First-principles data

Compound, Symmetry, Method, Remark, Result
Li3Nb4O12, P1, r2SCAN and HSE06, signs depend on the cell's orientation, piezoelectric modulus d11 -12.1 pC/N; piezoelectric modulus d12 10.2 pC/N; piezoelectric modulus d13 0.3 pC/N; piezoelectric modulus d14 -25.0 pC/N; piezoelectric modulus d15 -38.1 pC/N; piezoelectric modulus d16 -33.6 pC/N
CuMg2Co3O8, R3m, r2SCAN+U and HSE06, signs depend on the cell's orientation, piezoelectric modulus d15 -1.5 pC/N; piezoelectric modulus d22 -0.6 pC/N; piezoelectric modulus d31 -0.4 pC/N; piezoelectric modulus d33 1.8 pC/N
MgHgS2, I-42d, r2SCAN, signs depend on the cell's orientation, piezoelectric modulus d14 15.4 pC/N; piezoelectric modulus d36 16.7 pC/N
Zn3TeS2, Cc, r2SCAN, signs depend on the cell's orientation, piezoelectric modulus d31 0.2 pC/N; piezoelectric modulus d32 0.1 pC/N; piezoelectric modulus d33 0.0 pC/N; piezoelectric modulus d35 -0.1 pC/N
ZnIn2Se2S2, C2, r2SCAN+rVV10 and r2SCAN, signs depend on the cell's orientation, piezoelectric modulus d14 -1.7 pC/N; piezoelectric modulus d16 -8.9 pC/N; piezoelectric modulus d21 -3.9 pC/N; piezoelectric modulus d22 -0.8 pC/N; piezoelectric modulus d23 4.8 pC/N; piezoelectric modulus d25 -4.0 pC/N
strontium metasilicate, P212121, r2SCAN, signs depend on the cell's orientation, piezoelectric modulus d14 -3.4 pC/N; piezoelectric modulus d25 -1.0 pC/N; piezoelectric modulus d36 -4.0 pC/N
MgZnSnSe4, I-4, r2SCAN+rVV10 and r2SCAN, signs depend on the cell's orientation, piezoelectric modulus d14 6.7 pC/N; piezoelectric modulus d15 2.3 pC/N; piezoelectric modulus d31 0.9 pC/N; piezoelectric modulus d36 6.1 pC/N
benitoite-type BaTiSi3O9, -, r2SCAN, signs depend on the cell's orientation, piezoelectric modulus d22 0.1 pC/N
V6O7F5, P1, r2SCAN+U and HSE06, signs depend on the cell's orientation, piezoelectric modulus d11 1.4 pC/N; piezoelectric modulus d12 -1.5 pC/N; piezoelectric modulus d13 0.0 pC/N; piezoelectric modulus d14 -0.2 pC/N; piezoelectric modulus d15 -2.1 pC/N; piezoelectric modulus d16 -1.5 pC/N
InAl3(BO3)4, R32, r2SCAN, signs depend on the cell's orientation, piezoelectric modulus d11 1.5 pC/N; piezoelectric modulus d14 -2.1 pC/N
C4H12BKO12Sr, P1, r2SCAN+rVV10 and r2SCAN, signs depend on the cell's orientation, piezoelectric modulus d21 -1.8 pC/N; piezoelectric modulus d22 9.3 pC/N; piezoelectric modulus d23 -6.2 pC/N; piezoelectric modulus d24 7.8 pC/N; piezoelectric modulus d25 -3.0 pC/N; piezoelectric modulus d26 3.1 pC/N
Mg2VO3(PO4), Cm, r2SCAN, signs depend on the cell's orientation, piezoelectric modulus d11 21.4 pC/N; piezoelectric modulus d12 -5.1 pC/N; piezoelectric modulus d13 -6.7 pC/N; piezoelectric modulus d15 -16.0 pC/N; piezoelectric modulus d24 -0.2 pC/N; piezoelectric modulus d26 2.0 pC/N
AgZn2BO4, I-42m, r2SCAN, signs depend on the cell's orientation, piezoelectric modulus d14 -8.3 pC/N; piezoelectric modulus d36 -5.5 pC/N
Mg3HgSe4, Pmn21, r2SCAN+rVV10 and r2SCAN, signs depend on the cell's orientation, piezoelectric modulus d15 -14.3 pC/N; piezoelectric modulus d24 -13.9 pC/N; piezoelectric modulus d31 -4.5 pC/N; piezoelectric modulus d32 -4.6 pC/N; piezoelectric modulus d33 8.6 pC/N
Li2BaSiO4, P63cm, r2SCAN, signs depend on the cell's orientation, piezoelectric modulus d15 1.9 pC/N; piezoelectric modulus d31 4.8 pC/N; piezoelectric modulus d33 -11.1 pC/N
SrAg2TeSe, P3m1, r2SCAN+rVV10 and r2SCAN, signs depend on the cell's orientation, piezoelectric modulus d15 9.9 pC/N; piezoelectric modulus d22 -3.9 pC/N; piezoelectric modulus d31 0.5 pC/N; piezoelectric modulus d33 0.7 pC/N
ZnIn2Te3Se, P1, r2SCAN+rVV10 and r2SCAN, signs depend on the cell's orientation, piezoelectric modulus d31 -2.4 pC/N; piezoelectric modulus d32 1.0 pC/N; piezoelectric modulus d33 1.0 pC/N; piezoelectric modulus d34 -0.6 pC/N; piezoelectric modulus d35 -0.4 pC/N; piezoelectric modulus d36 -6.0 pC/N
GeTeSe, P1, r2SCAN+rVV10 and r2SCAN, signs depend on the cell's orientation, piezoelectric modulus d31 -1.0 pC/N; piezoelectric modulus d32 -1.0 pC/N; piezoelectric modulus d33 22.9 pC/N; piezoelectric modulus d34 19.2 pC/N; piezoelectric modulus d35 -5.6 pC/N; piezoelectric modulus d36 -8.3 pC/N
AgInTeSe, Cc, r2SCAN+rVV10 and r2SCAN, signs depend on the cell's orientation, piezoelectric modulus d31 -2.4 pC/N; piezoelectric modulus d32 2.6 pC/N; piezoelectric modulus d33 0.0 pC/N; piezoelectric modulus d35 1.6 pC/N
sodium fluorotitanate, P321, r2SCAN, signs depend on the cell's orientation, piezoelectric modulus d11 1.8 pC/N; piezoelectric modulus d14 4.9 pC/N
LaMgCuP2, P3m1, r2SCAN, signs depend on the cell's orientation, piezoelectric modulus d15 -12.6 pC/N; piezoelectric modulus d22 3.9 pC/N; piezoelectric modulus d31 -4.1 pC/N; piezoelectric modulus d33 11.1 pC/N
PtCrSbO6, P42nm, r2SCAN+U and PBEsol+U, signs depend on the cell's orientation, piezoelectric modulus d15 -0.7 pC/N; piezoelectric modulus d31 -0.2 pC/N; piezoelectric modulus d33 0.3 pC/N
V5W3O20, P1, r2SCAN+U and HSE06, signs depend on the cell's orientation, piezoelectric modulus d11 -2.8 pC/N; piezoelectric modulus d12 0.6 pC/N; piezoelectric modulus d13 1.1 pC/N; piezoelectric modulus d14 0.1 pC/N; piezoelectric modulus d15 -0.1 pC/N; piezoelectric modulus d16 0.0 pC/N
BaSbAsO6, P312, r2SCAN, signs depend on the cell's orientation, piezoelectric modulus d14 -4.2 pC/N; piezoelectric modulus d22 2.5 pC/N